Relaxed structures from a DFT study of Cl on C's site next to vanadium (V, which isn't a vacancy) on Si's site in SiC (P63mc)

They can include metastable forms and reference structures, such as a clean host or a free molecule. Learned potentials proposed many of the starting structures, and made any amorphous part.

A periodic cell (C199ClSi199V, charge +3, net moment 1 μB), relaxed in r2SCAN:
400
Lattice="15.3893 0 0 -7.6947 13.3275 0 0 0 20.1545" pbc="T T T"
Si 0 -0.001 0.003
Si 3.078 0 0.002
Si 6.155 -0.001 0.003
Si 9.235 0 0.001
Si 12.31 0 0.001
Si -1.541 2.667 0.002
Si 1.54 2.666 0.002
Si 4.615 2.666 0.002
Si 7.696 2.667 0.002
Si 10.772 2.666 0.002
Si -3.078 5.331 0.002
Si -0.001 5.333 0.001
Si 3.078 5.334 -0.001
Si 6.156 5.333 0.001
Si 9.234 5.331 0.002
Si -4.617 7.995 0.002
Si -1.538 7.996 0.001
Si 1.539 7.997 0
Si 4.616 7.997 0
Si 7.693 7.996 0.001
Si -6.157 10.663 0.002
Si -3.077 10.663 0.002
Si 0.002 10.661 0
Si 3.078 10.661 0
Si 6.153 10.661 0
C 0.002 -0.001 1.893
C 3.078 0 1.893
C 6.153 -0.001 1.893
C 9.234 0.001 1.887
C 12.311 0.001 1.887
C -1.54 2.666 1.889
C 1.541 2.664 1.893
C 4.614 2.664 1.893
C 7.695 2.666 1.889
C 10.772 2.666 1.889
C -3.078 5.331 1.889
C -0.001 5.332 1.887
C 3.078 5.333 1.885
C 6.156 5.332 1.887
C 9.234 5.331 1.889
C -4.617 7.996 1.889
C -1.539 7.996 1.888
C 1.539 7.997 1.887
C 4.616 7.997 1.887
C 7.695 7.996 1.888
C -6.156 10.665 1.894
C -3.079 10.665 1.894
C 0.001 10.662 1.886
C 3.078 10.662 1.887
C 6.154 10.662 1.886
Si -0.003 1.779 2.515
Si 3.078 1.774 2.521
Si 6.158 1.779 2.515
Si 9.234 1.778 2.517
Si 12.31 1.778 2.517
Si -1.54 4.444 2.516
Si 1.539 4.447 2.511
Si 4.616 4.447 2.511
Si 7.695 4.444 2.516
Si 10.772 4.443 2.518
Si -3.078 7.107 2.517
Si 0.001 7.109 2.515
Si 3.078 7.11 2.514
Si 6.154 7.109 2.515
Si 9.233 7.107 2.517
Si -4.617 9.771 2.515
Si -1.536 9.772 2.512
Si 1.54 9.773 2.515
Si 4.615 9.773 2.515
Si 7.691 9.772 2.512
Si -6.153 12.441 2.521
Si -3.081 12.441 2.521
Si 0.003 12.438 2.512
Si 3.078 12.438 2.515
Si 6.152 12.438 2.512
C -0.002 1.779 4.412
C 3.078 1.773 4.437
C 6.157 1.779 4.412
C 9.234 1.777 4.414
C 12.311 1.777 4.414
C -1.539 4.444 4.413
C 1.539 4.449 4.405
C 4.616 4.449 4.405
C 7.694 4.444 4.413
C 10.772 4.443 4.414
C -3.078 7.108 4.414
C 0.001 7.11 4.411
C 3.078 7.111 4.411
C 6.154 7.11 4.411
C 9.233 7.108 4.414
C -4.617 9.772 4.413
C -1.534 9.772 4.408
C 1.54 9.773 4.411
C 4.615 9.773 4.411
C 7.69 9.772 4.408
C -6.151 12.442 4.437
C -3.083 12.442 4.437
C 0.004 12.437 4.407
C 3.078 12.438 4.411
C 6.151 12.437 4.407
Si 6.17 0.001 5.019
Si 9.237 0 5.029
Si 12.307 0 5.029
Si 15.375 0.001 5.019
Si 1.531 2.68 5.017
Si 4.624 2.68 5.017
Si 7.699 2.668 5.031
Si 10.772 2.667 5.033
Si 13.846 2.668 5.031
Si -3.079 5.331 5.033
Si -0.001 5.335 5.028
Si 3.078 5.337 5.027
Si 6.157 5.335 5.028
Si 9.234 5.331 5.033
Si -1.537 7.993 5.029
Si 1.54 7.998 5.031
Si 4.616 7.998 5.031
Si 7.692 7.993 5.029
Si 10.772 7.991 5.031
Si -3.071 10.651 5.016
Si 0.005 10.66 5.028
Si 3.078 10.662 5.031
Si 6.15 10.66 5.028
Si 9.226 10.651 5.016
Si 3.078 0.002 5.051
C -1.542 2.668 6.926
C 1.532 2.695 6.903
C 4.624 2.695 6.903
C 7.697 2.668 6.926
C 10.772 2.666 6.926
C -3.078 5.331 6.926
C -0.001 5.338 6.921
C 3.078 5.337 6.921
C 6.156 5.338 6.921
C 9.233 5.331 6.926
C -1.534 7.993 6.922
C 1.54 7.998 6.924
C 4.615 7.998 6.924
C 7.689 7.993 6.922
C 10.772 7.994 6.927
C -3.058 10.643 6.911
C 9.213 10.643 6.911
C 0.004 10.66 6.922
C 3.078 10.661 6.924
C 6.152 10.66 6.922
C -1.513 13.322 6.908
C 1.545 13.326 6.922
C 4.61 13.326 6.922
C 7.669 13.322 6.908
C 3.078 0.007 7.076
Si 7.717 0.892 7.55
Si 13.827 0.892 7.55
Si 1.437 0.952 7.52
Si 4.718 0.952 7.52
Si -0.013 3.573 7.548
Si 3.078 3.569 7.54
Si 6.168 3.573 7.548
Si -1.54 6.218 7.55
Si 1.538 6.225 7.55
Si 4.617 6.225 7.55
Si 7.695 6.218 7.55
Si -3.069 8.861 7.55
Si 9.224 8.861 7.55
Si -4.617 11.439 7.496
Si -1.525 11.547 7.542
Si 7.68 11.547 7.542
Si 10.772 0.89 7.55
Si 9.237 3.556 7.554
Si 12.308 3.556 7.554
Si 10.772 6.214 7.554
Si 0.004 8.882 7.55
Si 3.078 8.886 7.552
Si 6.151 8.882 7.55
Si 1.544 11.55 7.55
Si 4.611 11.55 7.55
V -4.617 13.273 9.295
C 10.772 0.891 9.449
C 1.409 0.968 9.397
C 4.746 0.968 9.397
C 3.078 3.561 9.445
C -1.541 6.217 9.448
C 7.696 6.217 9.448
C -4.617 11.383 9.418
C -1.532 11.549 9.446
C 7.687 11.549 9.446
C 7.718 0.889 9.451
C 13.826 0.889 9.451
C -0.012 3.575 9.45
C 6.167 3.575 9.45
C 9.235 3.555 9.453
C 12.309 3.555 9.453
C 1.538 6.223 9.451
C 4.617 6.223 9.451
C 10.772 6.216 9.453
C -3.065 8.859 9.451
C 0.002 8.883 9.451
C 3.078 8.885 9.452
C 6.153 8.883 9.451
C 9.22 8.859 9.451
C 1.542 11.55 9.451
C 4.613 11.55 9.451
Si 1.526 2.705 10.055
Si 4.629 2.705 10.055
Si 7.701 2.67 10.072
Si 10.772 2.667 10.074
Si 13.843 2.67 10.072
Si -0.004 5.345 10.07
Si 3.078 5.346 10.068
Si 6.16 5.345 10.07
Si 9.234 5.329 10.074
Si 12.31 5.329 10.074
Si -1.526 7.981 10.071
Si 1.542 7.998 10.073
Si 4.613 7.998 10.073
Si 7.681 7.981 10.071
Si 10.772 7.985 10.073
Si -3.034 10.619 10.06
Si 9.189 10.619 10.06
Si 0.015 10.655 10.069
Si 3.078 10.659 10.073
Si 6.14 10.655 10.069
Si -1.501 13.325 10.058
Si 1.554 13.325 10.071
Si 4.601 13.325 10.071
Si 7.656 13.325 10.058
Cl -4.617 13.32 11.75
C 6.184 0.004 11.961
C 9.246 0.004 11.963
C 12.298 0.004 11.963
C 15.36 0.004 11.961
C -1.538 2.665 11.965
C 1.521 2.689 11.96
C 4.634 2.689 11.96
C 7.693 2.665 11.965
C 10.772 2.667 11.964
C -0.01 5.34 11.963
C 3.078 5.337 11.965
C 6.165 5.34 11.963
C 9.235 5.33 11.964
C 12.31 5.33 11.964
C -4.617 7.996 11.965
C -1.536 7.982 11.963
C 1.538 7.996 11.965
C 4.617 7.996 11.965
C 7.691 7.982 11.963
C -3.067 10.633 11.96
C 9.222 10.633 11.96
C 0.005 10.659 11.965
C 3.078 10.662 11.965
C 6.15 10.659 11.965
Si -0.019 1.788 12.617
Si 6.174 1.788 12.617
Si 9.24 1.781 12.601
Si 12.305 1.781 12.601
Si -1.545 4.446 12.601
Si 7.701 4.446 12.601
Si 10.772 4.442 12.599
Si 1.52 4.493 12.604
Si 4.635 4.493 12.604
Si -3.078 7.099 12.601
Si 0.004 7.109 12.603
Si 3.078 7.118 12.601
Si 6.151 7.109 12.603
Si 9.233 7.099 12.601
Si -4.617 9.749 12.618
Si -1.503 9.73 12.605
Si 7.658 9.73 12.605
Si 1.548 9.768 12.601
Si 4.607 9.768 12.601
Si 0.053 12.43 12.604
Si 3.078 12.435 12.603
Si 6.102 12.43 12.604
Si 3.078 2.112 12.696
Si -6.444 12.273 12.696
Si -2.79 12.273 12.696
C -0.002 1.778 14.5
C 3.078 1.79 14.493
C 6.158 1.778 14.5
C 9.234 1.777 14.493
C 12.31 1.777 14.493
C -1.54 4.443 14.493
C 1.537 4.447 14.494
C 4.619 4.447 14.494
C 7.695 4.443 14.493
C 10.772 4.442 14.492
C -3.078 7.107 14.493
C 0.001 7.108 14.494
C 3.078 7.109 14.493
C 6.155 7.108 14.494
C 9.233 7.107 14.493
C -4.617 9.771 14.5
C -1.536 9.769 14.494
C 1.54 9.773 14.493
C 4.615 9.773 14.493
C 7.691 9.769 14.494
C -6.168 12.431 14.494
C -3.066 12.431 14.494
C 0.005 12.438 14.494
C 3.078 12.438 14.494
C 6.15 12.438 14.494
Si 3.078 -0.001 15.106
Si 6.184 0.012 15.142
Si 9.242 0.004 15.126
Si 12.303 0.004 15.126
Si 15.361 0.012 15.142
Si 1.513 2.683 15.142
Si 4.642 2.683 15.142
Si 7.706 2.672 15.126
Si 10.772 2.668 15.122
Si 13.838 2.672 15.126
Si -0.008 5.336 15.126
Si 3.078 5.34 15.127
Si 6.163 5.336 15.126
Si 9.236 5.329 15.122
Si 12.309 5.329 15.122
Si -1.538 7.987 15.126
Si 1.539 7.997 15.123
Si 4.616 7.997 15.123
Si 7.693 7.987 15.126
Si 10.772 7.982 15.126
Si -3.075 10.631 15.142
Si 9.23 10.631 15.142
Si 0.008 10.658 15.127
Si 3.078 10.661 15.123
Si 6.147 10.658 15.127
C 3.078 0 16.982
C 6.156 -0.001 17.011
C 9.234 0 17.008
C 12.311 0 17.008
C 15.388 -0.001 17.011
C -1.54 2.666 17.008
C 1.539 2.667 17.011
C 4.616 2.667 17.011
C 7.695 2.666 17.008
C 10.772 2.666 17.006
C -3.078 5.331 17.006
C -0.001 5.331 17.008
C 3.078 5.332 17.007
C 6.156 5.331 17.008
C 9.234 5.331 17.006
C -4.617 7.996 17.008
C -1.539 7.996 17.008
C 1.539 7.997 17.006
C 4.616 7.997 17.006
C 7.695 7.996 17.008
C -3.077 10.661 17.011
C 0 10.662 17.007
C 3.078 10.662 17.006
C 6.155 10.662 17.007
C 9.232 10.661 17.011
Si 1.537 0.89 17.64
Si 4.618 0.89 17.64
Si 7.7 0.891 17.645
Si 10.772 0.891 17.642
Si 13.844 0.891 17.645
Si -0.006 3.558 17.645
Si 3.078 3.56 17.645
Si 6.161 3.558 17.645
Si 9.236 3.555 17.642
Si 12.309 3.555 17.642
Si -1.541 6.218 17.642
Si 1.538 6.222 17.641
Si 4.618 6.222 17.641
Si 7.696 6.218 17.642
Si 10.772 6.217 17.642
Si -3.077 8.878 17.645
Si 0.001 8.883 17.641
Si 3.078 8.885 17.64
Si 6.154 8.883 17.641
Si 9.233 8.878 17.645
Si -4.617 11.548 17.64
Si -1.534 11.547 17.645
Si 7.689 11.547 17.645
Si 1.541 11.55 17.641
Si 4.614 11.55 17.641
C 1.541 0.887 19.529
C 4.614 0.887 19.529
C 7.693 0.888 19.534
C 10.772 0.889 19.532
C 13.851 0.888 19.534
C 0.001 3.553 19.534
C 3.078 3.555 19.533
C 6.155 3.553 19.534
C 9.233 3.554 19.532
C 12.311 3.554 19.532
C -1.54 6.22 19.532
C 1.538 6.22 19.531
C 4.617 6.22 19.531
C 7.695 6.22 19.532
C 10.772 6.22 19.532
C -3.078 8.886 19.534
C 0 8.885 19.531
C 3.078 8.885 19.531
C 6.156 8.885 19.531
C 9.234 8.886 19.534
C -4.617 11.553 19.53
C -1.539 11.551 19.533
C 1.539 11.551 19.531
C 4.616 11.551 19.531
C 7.694 11.551 19.533

A periodic cell (C199ClSi199V, charge +2, net moment 2 μB), relaxed in r2SCAN:
400
Lattice="15.3893 0 0 -7.6947 13.3275 0 0 0 20.1545" pbc="T T T"
Si 0 -0.001 0.004
Si 3.077 0 0.005
Si 6.155 -0.001 0.004
Si 9.234 0 0.002
Si 12.31 0 0.002
Si -1.541 2.667 0.003
Si 1.54 2.666 0.004
Si 4.615 2.666 0.004
Si 7.695 2.667 0.003
Si 10.772 2.666 0.003
Si -3.079 5.331 0.003
Si -0.001 5.333 0.002
Si 3.077 5.334 0.001
Si 6.156 5.333 0.002
Si 9.233 5.331 0.003
Si -4.617 7.995 0.003
Si -1.539 7.996 0.002
Si 1.539 7.997 0.001
Si 4.616 7.997 0.001
Si 7.693 7.996 0.002
Si -6.157 10.663 0.004
Si -3.078 10.663 0.004
Si 0.002 10.661 0.001
Si 3.077 10.662 0.001
Si 6.153 10.661 0.001
C 0.002 -0.001 1.892
C 3.077 0 1.892
C 6.153 -0.001 1.892
C 9.234 0.001 1.887
C 12.31 0.001 1.887
C -1.54 2.666 1.889
C 1.54 2.664 1.892
C 4.614 2.664 1.892
C 7.695 2.666 1.889
C 10.772 2.666 1.889
C -3.079 5.331 1.889
C -0.001 5.332 1.887
C 3.077 5.333 1.885
C 6.156 5.332 1.887
C 9.233 5.331 1.889
C -4.617 7.996 1.889
C -1.54 7.996 1.887
C 1.539 7.997 1.887
C 4.616 7.997 1.887
C 7.694 7.996 1.887
C -6.156 10.665 1.892
C -3.079 10.665 1.892
C 0.001 10.662 1.885
C 3.077 10.662 1.887
C 6.154 10.662 1.885
Si -0.003 1.779 2.518
Si 3.077 1.773 2.526
Si 6.157 1.779 2.518
Si 9.234 1.777 2.518
Si 12.31 1.777 2.518
Si -1.54 4.443 2.518
Si 1.539 4.446 2.514
Si 4.616 4.446 2.514
Si 7.695 4.443 2.518
Si 10.772 4.443 2.519
Si -3.078 7.108 2.518
Si 0 7.109 2.516
Si 3.077 7.11 2.516
Si 6.154 7.109 2.516
Si 9.233 7.108 2.518
Si -4.617 9.772 2.518
Si -1.537 9.773 2.514
Si 1.539 9.773 2.516
Si 4.615 9.773 2.516
Si 7.691 9.773 2.514
Si -6.152 12.442 2.526
Si -3.082 12.442 2.526
Si 0.002 12.438 2.514
Si 3.077 12.439 2.516
Si 6.153 12.438 2.514
C -0.002 1.778 4.411
C 3.077 1.772 4.433
C 6.157 1.778 4.411
C 9.233 1.777 4.414
C 12.311 1.777 4.414
C -1.539 4.443 4.414
C 1.539 4.448 4.405
C 4.616 4.448 4.405
C 7.694 4.443 4.414
C 10.772 4.443 4.414
C -3.078 7.108 4.414
C 0.001 7.109 4.41
C 3.077 7.11 4.411
C 6.154 7.109 4.41
C 9.233 7.108 4.414
C -4.617 9.772 4.411
C -1.534 9.772 4.405
C 1.54 9.773 4.411
C 4.615 9.773 4.411
C 7.689 9.772 4.405
C -6.151 12.442 4.433
C -3.083 12.442 4.433
C 0.004 12.436 4.405
C 3.077 12.438 4.41
C 6.151 12.436 4.405
Si 6.167 -0.001 5.023
Si 9.236 -0.001 5.03
Si 12.308 -0.001 5.03
Si 15.377 -0.001 5.023
Si 1.534 2.676 5.023
Si 4.621 2.676 5.023
Si 7.696 2.667 5.034
Si 10.772 2.666 5.035
Si 13.848 2.667 5.034
Si -3.079 5.331 5.035
Si -0.001 5.334 5.03
Si 3.077 5.335 5.03
Si 6.155 5.334 5.03
Si 9.233 5.331 5.035
Si -1.537 7.995 5.03
Si 1.539 7.997 5.032
Si 4.616 7.997 5.032
Si 7.692 7.995 5.03
Si 10.772 7.995 5.034
Si -3.071 10.653 5.023
Si 0.003 10.661 5.03
Si 3.077 10.662 5.032
Si 6.152 10.661 5.03
Si 9.226 10.653 5.023
Si 3.077 0 5.076
C -1.541 2.667 6.927
C 1.532 2.69 6.904
C 4.623 2.69 6.904
C 7.696 2.667 6.927
C 10.772 2.666 6.926
C -3.078 5.331 6.926
C -0.001 5.338 6.921
C 3.077 5.336 6.922
C 6.156 5.338 6.921
C 9.233 5.331 6.926
C -1.534 7.993 6.921
C 1.54 7.998 6.924
C 4.615 7.998 6.924
C 7.689 7.993 6.921
C 10.772 7.995 6.927
C -3.061 10.645 6.904
C 9.215 10.645 6.904
C 0.003 10.66 6.922
C 3.077 10.661 6.924
C 6.152 10.66 6.922
C -1.515 13.322 6.904
C 1.544 13.325 6.921
C 4.61 13.325 6.921
C 7.67 13.322 6.904
C 3.077 0 7.052
Si 1.455 0.937 7.534
Si 4.7 0.937 7.533
Si 7.711 0.889 7.55
Si 13.833 0.889 7.55
Si -0.009 3.569 7.55
Si 3.077 3.561 7.541
Si 6.164 3.569 7.55
Si -3.07 8.871 7.55
Si 9.225 8.871 7.55
Si -4.617 11.454 7.534
Si -1.534 11.548 7.541
Si 7.688 11.548 7.541
Si 10.772 0.889 7.55
Si 9.235 3.556 7.554
Si 12.309 3.556 7.554
Si -1.539 6.22 7.55
Si 1.538 6.223 7.55
Si 4.617 6.223 7.55
Si 7.694 6.22 7.55
Si 10.772 6.217 7.554
Si 0.002 8.883 7.55
Si 3.077 8.885 7.552
Si 6.153 8.883 7.55
Si 1.541 11.55 7.55
Si 4.613 11.55 7.55
V 3.077 0 9.445
C 10.772 0.891 9.449
C 1.362 0.991 9.389
C 4.792 0.99 9.389
C 3.077 3.557 9.447
C -1.541 6.219 9.449
C 7.696 6.219 9.449
C -4.617 11.348 9.389
C -1.537 11.549 9.447
C 7.692 11.55 9.447
C 7.729 0.888 9.451
C 13.815 0.888 9.451
C -0.017 3.585 9.451
C 6.172 3.585 9.451
C 9.236 3.556 9.453
C 12.308 3.556 9.453
C 1.538 6.223 9.451
C 4.617 6.223 9.451
C 10.772 6.217 9.453
C -3.06 8.855 9.451
C 0.002 8.883 9.451
C 3.077 8.885 9.452
C 6.152 8.883 9.451
C 9.215 8.855 9.451
C 1.542 11.55 9.451
C 4.613 11.55 9.451
Si 6.195 0.004 10.051
Si 15.349 0.004 10.051
Si 1.515 2.698 10.051
Si 4.639 2.698 10.051
Si 7.7 2.67 10.068
Si 10.772 2.667 10.071
Si 13.844 2.67 10.068
Si -3.079 5.331 10.071
Si -0.007 5.347 10.068
Si 3.077 5.34 10.066
Si 6.162 5.347 10.068
Si 9.234 5.331 10.071
Si -1.529 7.983 10.068
Si 1.541 7.999 10.072
Si 4.613 7.999 10.072
Si 7.684 7.983 10.068
Si 10.772 7.99 10.068
Si -3.062 10.626 10.051
Si 9.217 10.626 10.051
Si 0.007 10.658 10.066
Si 3.077 10.659 10.072
Si 6.148 10.658 10.066
Si 1.555 13.326 10.068
Si 4.6 13.326 10.068
Cl 3.077 0 11.78
C 6.186 0.004 11.962
C 9.247 0.004 11.963
C 12.297 0.004 11.963
C 15.358 0.004 11.962
C -1.539 2.665 11.965
C 1.52 2.691 11.962
C 4.635 2.691 11.962
C 7.693 2.665 11.965
C 10.772 2.668 11.964
C -0.01 5.341 11.963
C 3.077 5.338 11.965
C 6.165 5.341 11.963
C 9.234 5.331 11.964
C 12.309 5.331 11.964
C -4.617 7.998 11.965
C -1.536 7.983 11.963
C 1.538 7.997 11.965
C 4.616 7.997 11.965
C 7.69 7.983 11.963
C -3.066 10.634 11.962
C 9.221 10.634 11.962
C 0.005 10.659 11.965
C 3.077 10.663 11.965
C 6.15 10.659 11.965
Si -0.018 1.787 12.615
Si 6.172 1.787 12.615
Si 9.239 1.781 12.598
Si 12.305 1.781 12.598
Si -1.545 4.446 12.598
Si 7.7 4.446 12.598
Si 10.772 4.443 12.597
Si 1.519 4.492 12.602
Si 4.635 4.492 12.602
Si -3.079 7.102 12.598
Si 0.003 7.11 12.602
Si 3.077 7.118 12.598
Si 6.152 7.11 12.602
Si 9.233 7.102 12.598
Si -1.507 9.733 12.602
Si 7.661 9.733 12.602
Si -4.617 9.754 12.615
Si 1.547 9.769 12.598
Si 4.608 9.769 12.598
Si 0.051 12.431 12.602
Si 3.077 12.436 12.602
Si 6.103 12.431 12.602
Si 3.077 2.109 12.694
Si -6.444 12.273 12.694
Si -2.791 12.274 12.694
C -0.003 1.779 14.501
C 3.077 1.793 14.497
C 6.157 1.779 14.501
C 9.234 1.777 14.493
C 12.31 1.777 14.493
C -1.54 4.444 14.493
C 1.536 4.449 14.495
C 4.618 4.449 14.495
C 7.695 4.444 14.493
C 10.772 4.443 14.492
C -3.078 7.108 14.493
C 0 7.109 14.495
C 3.077 7.11 14.493
C 6.154 7.109 14.495
C 9.233 7.108 14.493
C -4.617 9.771 14.501
C -1.536 9.769 14.495
C 1.54 9.773 14.493
C 4.615 9.773 14.493
C 7.69 9.769 14.495
C -6.17 12.432 14.497
C -3.065 12.432 14.497
C 0.005 12.439 14.495
C 3.077 12.438 14.495
C 6.149 12.439 14.495
Si 3.077 0 15.106
Si 6.183 0.012 15.141
Si 9.241 0.004 15.125
Si 12.303 0.004 15.125
Si 15.361 0.012 15.141
Si 1.514 2.684 15.141
Si 4.641 2.684 15.141
Si 7.705 2.672 15.125
Si 10.772 2.669 15.12
Si 13.838 2.672 15.125
Si -0.007 5.337 15.125
Si 3.077 5.34 15.126
Si 6.162 5.337 15.125
Si 9.235 5.33 15.12
Si 12.309 5.33 15.12
Si -1.538 7.988 15.125
Si 1.539 7.997 15.122
Si 4.615 7.997 15.122
Si 7.693 7.988 15.125
Si 10.772 7.984 15.125
Si -3.075 10.632 15.141
Si 9.23 10.632 15.141
Si 0.007 10.658 15.126
Si 3.077 10.662 15.122
Si 6.147 10.658 15.126
C 3.077 0 16.983
C 6.157 0 17.012
C 9.234 0.001 17.008
C 12.31 0.001 17.008
C 15.387 0 17.012
C -1.54 2.666 17.008
C 1.538 2.668 17.012
C 4.616 2.668 17.012
C 7.695 2.666 17.008
C 10.772 2.666 17.006
C -3.079 5.331 17.006
C -0.001 5.332 17.008
C 3.077 5.332 17.007
C 6.156 5.332 17.008
C 9.233 5.331 17.006
C -4.617 7.996 17.008
C -1.54 7.996 17.008
C 1.539 7.997 17.006
C 4.616 7.997 17.006
C 7.694 7.996 17.008
C -3.077 10.661 17.012
C 0 10.662 17.007
C 3.077 10.662 17.006
C 6.154 10.662 17.007
C 9.232 10.661 17.012
Si 1.536 0.89 17.64
Si 4.618 0.89 17.64
Si 7.7 0.892 17.645
Si 10.772 0.891 17.641
Si 13.844 0.892 17.645
Si -0.006 3.558 17.645
Si 3.077 3.561 17.645
Si 6.16 3.558 17.645
Si 9.235 3.556 17.641
Si 12.308 3.556 17.641
Si -1.541 6.219 17.641
Si 1.537 6.222 17.641
Si 4.617 6.222 17.641
Si 7.696 6.219 17.641
Si 10.772 6.217 17.641
Si -3.078 8.879 17.645
Si 0.001 8.883 17.641
Si 3.077 8.885 17.64
Si 6.154 8.883 17.641
Si 9.233 8.879 17.645
Si -4.617 11.549 17.64
Si -1.534 11.548 17.645
Si 7.689 11.548 17.645
Si 1.541 11.551 17.641
Si 4.614 11.551 17.641
C 1.541 0.888 19.529
C 4.614 0.888 19.529
C 7.693 0.889 19.534
C 10.772 0.89 19.531
C 13.851 0.889 19.534
C 0 3.554 19.534
C 3.077 3.555 19.533
C 6.155 3.554 19.534
C 9.233 3.555 19.532
C 12.311 3.555 19.532
C -1.54 6.22 19.531
C 1.538 6.22 19.531
C 4.617 6.22 19.531
C 7.695 6.22 19.531
C 10.772 6.22 19.532
C -3.079 8.886 19.534
C -0.001 8.885 19.531
C 3.077 8.885 19.53
C 6.155 8.885 19.531
C 9.233 8.886 19.534
C -4.617 11.554 19.529
C -1.539 11.551 19.533
C 1.539 11.551 19.531
C 4.616 11.551 19.531
C 7.694 11.551 19.533
